Computed values

Q: What does TASK give for a germanium vacancy close to the interface between SiO₂ and Si₀.₇₅Ge₀.₂₅(110) strained to the Si lattice constant (2.8 Å into the Si0.75Ge0.25 from interface 1, at a site bonded to 4 Si) (remark: one site in one model; the defect moves or rebonds away from this site; its rebonding leaves an atom further out short of a bond; not converged with the cell's size; the same calculation in HSE06 missed its lab check)?
A: The defect transition level (-1/-3) above E_V of Si₀.₇₅Ge₀.₂₅ is 0.72 eV.